Simulation summary

trigonal Ba₂SrNb₃O₉ [No. 164]; r²SCAN (remark: doubtful: it includes the strain energy of another functional's geometry); energy of mixing ΔE_mix (reference states: SrNbO₃ and BaNbO₃, both in space group Pm-3m): 2.621 meV/atom